DFT results

Calculations on GeCl3 (space group R-3) with LDA yield a calculated lowest direct band-gap energy E_dir of 3.316 eV.
Calculations on monoclinic BiGaO3 (space group Cm) with LDA (remark: doubtful: the cell is unstable against strain in DFT) yield a polycrystalline shear modulus in the Voigt-Reuss-Hill approximation of 43.99 GPa, a polycrystalline Young's modulus (Hill) of 118.0 GPa, a Voigt-Reuss-Hill Poisson ratio ν_VRH of 0.342, a longitudinal wave velocity of the polycrystalline aggregate of 4.595 km/s, a polycrystalline shear wave velocity of 2.254 km/s and a Debye temperature from elastic constants of 324.5 K.
Calculations on orthorhombic NbMo (space group Imma) with MACE-MPA-0 (machine-learned potential) (remark: without LO-TO splitting) yield a top zone-centre optical mode of 238 cm^-1.
Calculations on monoclinic BaSr2NiS4 (space group C2/c) with r2SCAN (remark: not the ground state) yield a net magnetization of 0.2 μ_B/atom.
Calculations on K2Cd2F4BrCl (space group I4mm) with PBEsol yield a bulk modulus of 31 GPa.
With PBEsol, we obtain for trigonal RuCuAl (space group P-3m1) a bulk modulus of 196 GPa.
With PET-OMat-S (machine-learned potential), we obtain for orthorhombic Sc2HfN (space group Immm) ((001) plane strained biaxially by -1.2%) (remark: without LO-TO splitting) a top zone-centre optical mode of 500 cm^-1.
With HSE06, we obtain for trigonal TiWP2 (space group P-3m1) a bulk modulus of 205 GPa.
With HSE12, we obtain for cubic CaZnGe (space group F-43m) a Voigt-Reuss-Hill Poisson ratio ν_VRH of 0.274, a longitudinal wave velocity of the polycrystalline aggregate of 4.496 km/s, a polycrystalline shear wave velocity of 2.508 km/s and a Debye temperature from elastic constants of 296.9 K.
With r2SCAN, we obtain for tetragonal Hf2RhCu3 (space group P4mm) (P = 16 GPa) a lattice constant a of 3.217 angstrom, a lattice parameter c of 8.106 angstrom, a density of 12.88 g/cm^3, an average nearest-neighbour interatomic distance of 2.606 angstrom, a shortest Cu–neighbor distance in the first coordination shell of 2.564 angstrom and a maximum first-shell bond length around copper of 2.829 angstrom.
With EAM (force field), we obtain for rhombohedral AgAl4 (space group R-3m) (uniaxial strain ∥ [11-20]: +2%) a mean atomic volume of 17 Å^3/atom.
With AM05, we obtain for hexagonal Y2C (space group P63/mmc) (remark: doubtful: it includes the strain energy of another functional's geometry) a total-energy difference E − E_R-3m of 41.01 meV/atom.
Calculations on SnAs (space group P63/mmc) with PBEsol yield a c-axis resistivity–mean free path product of 12.38 10⁻¹⁶ Ω m².
With optB88-vdW, we obtain for tetragonal Ag2Zn (space group I4/mmm) (remark: doubtful: the differences between the cells may be largely numerical noise or rounding; without LO-TO splitting) a top zone-centre optical mode of 165 cm^-1.
Calculations on TiTaNi2Al4 (space group Pmm2) with optPBE-vdW yield an E_form of -0.3 eV/atom.
With PBEsol+SOC, we obtain for delta-AuSn (space group P63/mmc) (+3% uniaxial strain along [1-100]) an electronic DOS in a window of about ±0.2 eV centered on the Fermi energy of 0.341 states/eV per atom, a mean carrier speed at the Fermi energy of 10.66 10⁵ m/s, a strain energy per atom of 3.375 meV/atom and a uniaxial stress (tension positive) of 1.615 GPa.